Simulation summary

At the DFT (LDA) level, AuSi4 (Ccce) shows a formation energy per atom of 0.18 eV per atom.

According to DFT-HSE06, In2GaS (Cmcm) (-2% biaxial strain in the (010) plane) has a calculated VBM–CBM gap of 0.00 eV.